- IrTa2Ti2 (I4/mmm, No. 139): r2SCAN meta-GGA 3d orbital population per Ti atom (occupied states) 2.9, Ti 3d-band center vs. E_F (occupied states) -1.85 eV, 5d orbital population per Ta atom (occupied states) 4.1, Ta 5d-band center vs. E_F (occupied states) -1.75 eV, 5d orbital population per Ir atom (occupied states) 8.0, Ir 5d-band center vs. E_F (occupied states) -3.48 eV
- ZnFe2MoN (P4/mmm, No. 123): r2SCAN meta-GGA d_NN(Fe–N) 1.91 Å, d_NN(Mo–N) 2.03 Å, d_NN(Mo–Zn) 2.71 Å